First-principles data

formula, space group, system, method, remark, result
adsorbed SiCl2 on Si/Ti-terminated Ti5Si3(0001), -, -, detailed balance with unit sticking on optB88-vdW//rev-vdW-DF2, "the same calculation in rev-vdW-DF2 missed its lab check on binding energies; the program warned about an electronic state; some starts fell apart, so it may be short-lived", log10 k_des (s⁻¹) at 200 °C -19.1; log10 k_des (s⁻¹) at 300 °C -12.8; log10 k_des (s⁻¹) at 400 °C -8.3
amorphous InGaZnO4, -, "In atom (bonded to 5 O; 3.82 Å from the defect) at interstitial H (charge -1; as H on metal; nearest metals Zn at 1.6 Å, Zn at 1.8 Å, In at 2.7 Å, In at 2.7 Å and Zn at 3.2 Å)", r²SCAN, "such values missed their lab check, which had only other elements; a learned potential made the glass; usually not the lowest form at this charge; includes a lasting rearrangement of the glass", ¹¹⁵In nuclear quadrupole coupling constant (C_Q) 256 MHz; η (EFG) 0.84
amorphous Al2O3 with 7.2 OH per 100 Å² of surface, -, "MoO2Cl2 adsorbed on a full inhibitor layer of CF3COOH (bound by CF3COOH + OH* → C2O2F3* + H2O; 3.6 per nm²), 1.11 nm² cell", HSE06-D3(BJ)//r2SCAN+rVV10, not checked against measurements; one patch of a glass that a learned potential made; the slab has a lower form, molecular adsorption energy (negative if bound) -0.71 eV
gas-phase reaction Si(nPr)(OMe)3 → SiH(OMe)3 + propene, -, -, ωB97M(2)//PBE0-D3(BJ), not checked against measurements, single-step barrier height in enthalpy at 298 K 326.2 kJ/mol
amorphous Al2O3 on amorphous InGaZnO4, -, Al atom (bonded to 4 O at 1.78 to 1.83 Å; 2.2 Å from the defect's centre; 1.2 Å into the amorphous Al2O3 from the interface) at an O vacancy (charge +2; 0.4 Å into the amorphous Al2O3 from the interface) in a stack, PBEsol ΔSCF on HSE06 geometries, atoms' shifts narrowly missed their lab check; one small model of the interface; includes a wider rearrangement of the stack; atoms move off their sites; the frozen core made Al's shifts 12% off in test molecules, "ΔEB(Al 2p) relative to the same atom in the defect-free system 0.40 eV; Al 2p ΔBE, initial-state part (with defect minus without, same atom) 0.43 eV; core-hole screening contribution to the Al 2p shift with respect to the same atom in the absence of the defect -0.03 eV"
In-Ga-O in the amorphous phase (In:Ga at. ratio 1:1), -, "O atom (neighbours Ga at 1.81 Å (which has 4 O), Ga at 1.86 Å (4 O), In at 2.15 Å (6 O); 3.2 Å from the defect) at an O vacancy holding one H (charge +1; as H on metal; the missing O was bonded to 1 In and 2 Ga; nearest metals Ga at 1.7 Å, In at 2.2 Å, Ga at 2.8 Å, In at 3.4 Å and Ga at 3.6 Å)", r²SCAN, such values missed their lab check; a learned potential made the glass; includes a lasting rearrangement of the glass, C_Q(¹⁷O) 4.40 MHz; η (EFG) 0.42
clean Si(001)-(2×1) surface with a nearby Ga atom in the nearest equivalent top site without a bond to the reaction site, -, "reaction SiH3CH3(g) → SiH2CH3* + H* (dissociative adsorption) at the two atoms of one dimer (bare Si and bare Si), 2.36 nm² cell", rev-vdW-DF2//r2SCAN+rVV10, r2SCAN+rVV10 missed its lab check on barriers, transition-state energy relative to the adsorbed state 0.32 eV; apparent barrier referenced to separated reactants -0.13 eV; reverse activation energy 2.03 eV
tetragonal titanium monoaluminide, "P4/mmm, #123", "free-standing (111) slab, 0.46 nm thick,, indices of the four-atom cell, 2 atomic layers", r²SCAN, "not checked against measurements; magnetic here, unlike the bulk, perhaps spuriously", energy per atom relative to the bulk crystal at 0 K 0.737 eV atom⁻¹; excess energy normalized by the nominal surface area at 0 K 1.70 J m⁻²